First-principles data

1. hexagonal Hf3Mn3Ge2Si (space group P-62m): r²SCAN local magnetic moment on Hf -0.27 μB, local magnetic moment on Mn 3.19 μB, local magnetic moment on Si -0.09 μB
2. triclinic Rb2KCdF6 (space group P-1): r²SCAN local magnetic moment on Cd 0.21 μB
3. C24H18CuN2O8 (space group P-1): r2SCAN+rVV10 local magnetic moment on N 0.05 μB, local magnetic moment on Cu 0.65 μB
4. cubic Tl6MnTaS8 (space group P-43m): r2SCAN+rVV10 local magnetic moment on Mn 1.90 μB
5. cubic Ba2LaRhO6 (space group Fm-3m): r²SCAN local magnetic moment on Rh 0.97 μB, local magnetic moment on O 0.12 μB
6. tetragonal MgMnCu4In2 (space group P4/mmm): r²SCAN local magnetic moment on Mn 3.99 μB
7. EuMnH5 (space group Pnma): r²SCAN local magnetic moment on Eu 6.54 μB, local magnetic moment on Mn -1.47 μB
8. Y2Ni15Ga2 (space group R-3m): r²SCAN local magnetic moment on Y -0.06 μB
9. Cr4OF11 (space group P1): r2SCAN+U local magnetic moment on O -0.40 μB
10. orthorhombic K2Pa2S5 (space group Cmce): r2SCAN+rVV10 local magnetic moment on Pa 0.79 μB
11. trigonal Cs3SrAs2O6 (space group P-3m1): r²SCAN local magnetic moment on O 0.09 μB
12. orthorhombic Hf3FeNi2 (space group Cmmm): r²SCAN local magnetic moment on Fe 1.57 μB
13. Rb3Ce2YS6 (space group C2/m): r2SCAN+rVV10 local magnetic moment on Ce 0.99 μB
14. CuAl6(PO4)4(OH)8·4H2O (space group P-1): r2SCAN+U local magnetic moment on Cu 0.72 μB
15. monoclinic C6H10Br2Cl2CuN8 (space group P21/c): r2SCAN+rVV10 local magnetic moment on Cu 0.57 μB, local magnetic moment on Br 0.11 μB
16. rhombohedral K4Np3VS8 (space group R-3m): r2SCAN+rVV10 local magnetic moment on Np 3.45 μB, local magnetic moment on V 2.46 μB
17. FeNi14Si (space group P4/mmm): r²SCAN local magnetic moment on Fe 3.12 μB
18. cubic NbCo4In (space group F-43m): r²SCAN local magnetic moment on Nb -0.46 μB, local magnetic moment on Co 1.76 μB
19. La2CrNpS6 (space group P21/c): r²SCAN local magnetic moment on Cr 2.88 μB, local magnetic moment on Np 3.49 μB
20. Sc4CoRh2Pd (space group R-3m): r²SCAN local magnetic moment on Co 1.46 μB, local magnetic moment on Rh 0.22 μB, local magnetic moment on Pd 0.11 μB
21. Hf2V4Zn3C3 (space group C2/c): r²SCAN local magnetic moment on Hf 0.05 μB
22. rhombohedral Sc6VO12 (space group R-3): r²SCAN local magnetic moment on V -0.06 μB
23. K2In2RuO6 (space group C2/m): r²SCAN local magnetic moment on Ru 1.21 μB
24. tetragonal Mn2Ni9Ir (space group P4/mmm): r²SCAN local magnetic moment on Mn 3.62 μB, local magnetic moment on Ir 0.94 μB
25. orthorhombic RbPtUS3 (space group Cmcm): r²SCAN local magnetic moment on Pt -0.16 μB, local magnetic moment on U 1.62 μB
26. trigonal Yb2O2Te (space group P-3m1): r²SCAN local magnetic moment on Yb 0.67 μB, local magnetic moment on Te 0.06 μB
27. tetragonal MgNi9Al2 (space group P4/mmm): r²SCAN local magnetic moment on Al -0.03 μB
28. cubic MnCoRhSb (space group F-43m): r²SCAN local magnetic moment on Mn 3.88 μB, local magnetic moment on Co 1.61 μB, local magnetic moment on Rh 0.53 μB
29. Cs3WCl2F6 (space group C2/m): r2SCAN+U local magnetic moment on W 0.44 μB
30. La4CoPd (space group C2/c): r²SCAN local magnetic moment on Co 0.04 μB
31. orthorhombic PdPt3 (space group Cmmm): r²SCAN local magnetic moment on Pd 0.21 μB
32. Au2MnSn (space group P4/mmm): r²SCAN local magnetic moment on Au 0.04 μB, local magnetic moment on Mn 4.26 μB, local magnetic moment on Sn -0.04 μB